{"compound": "cyclic CCH(O)CHCHCH adsorbed on the Ru(10-15) surface", "method": "rev-vdW-DF2", "adsorbate net charge from Bader charge analysis [e]": -1.08, "ΔΦ (after minus before adsorption) at one adsorbate per 1.35 nm² [eV]": -0.34, "largest harmonic frequency of the adsorbed species [cm-1]": 3060}
{"compound": "InCp adsorbed on α-cristobalite SiO2(101) with 4.9 single silanols per nm²", "system": "coverage 0.61 per nm², intact", "method": "r2SCAN+rVV10", "Q_Bader(adsorbate), net [e]": 0.05, "vacuum energy level shift on adsorption [eV]": -0.36}
{"compound": "OH adsorbed on bare monoclinic ZrO2(-111)", "system": "coverage 0.75 per nm², intact", "method": "r2SCAN+rVV10", "Q_Bader(adsorbate), net [e]": -0.70, "vacuum energy level shift on adsorption [eV]": -0.05, "adsorbate magnetic moment, Hirshfeld spin analysis, magnitude [μ_B]": 0.00}
{"compound": "Ir(hfac) adsorbed on Ir(111)", "system": "hfac: hexafluoroacetylacetonate", "method": "rev-vdW-DF2", "adsorbate net charge from Bader charge analysis [e]": -0.06, "ΔΦ (after minus before adsorption) at one adsorbate per 1.61 nm² [eV]": -0.27, "largest harmonic frequency of the adsorbed species [cm-1]": 3159}
{"compound": "Mo(CH3C(O)CHC(CH2)O)(acac) adsorbed on Mo(321)", "system": "acac: acetylacetonate", "method": "rev-vdW-DF2", "adsorbate net charge from Bader charge analysis [e]": -2.59, "ΔΦ (after minus before adsorption) at one adsorbate per 1.67 nm² [eV]": -0.63, "largest harmonic frequency of the adsorbed species [cm-1]": 3078}
{"compound": "SiCl2 adsorption complex on fully NH-terminated TiN(111), the NH sitting in the following N layer positions", "system": "molecular adsorption, coverage 1.08 nm⁻²", "method": "r2SCAN+rVV10", "remark": "an idealized termination", "Q_Bader(adsorbate), net [e]": 1.51, "ΔΦ_ads [eV]": 1.64}
{"compound": "AlMeCl2 adsorbed on bare Rh(111)", "system": "molecular adsorption, coverage 1.01 nm⁻²", "method": "r2SCAN+rVV10", "Q_Bader(adsorbate), net [e]": 0.47, "ΔΦ_ads [eV]": 0.17}
{"compound": "RuO4 adsorbed on Si(100)-(2×1) with one OH and one H per dimer, all OH on the same side of the row", "system": "molecular adsorption, coverage 0.85 nm⁻²", "method": "r2SCAN+rVV10", "remark": "the gap nearly closes, so it's sensitive to the cell and method; at best metastable, as a reacted form is lower in r2SCAN+rVV10; a bond of the surface opens", "Q_Bader(adsorbate), net [e]": -1.72, "vacuum energy level shift on adsorption [eV]": 0.55}
{"compound": "HNEt2 adsorbed on fluorinated α-Al2O3(0001), with 15.3 bridging F per nm²", "system": "molecular adsorption, coverage 0.73 nm⁻²", "method": "r2SCAN+rVV10", "Q_Bader(adsorbate), net [e]": 0.03, "vacuum energy level shift on adsorption [eV]": -0.25}